Calculations on Sr$_{2}$Ti$_{3}$O$_{8}$ (C2/m) with MACE-MPA-0 (machine-learned potential) yield an E$_{form}$ of -3.25 eV per atom.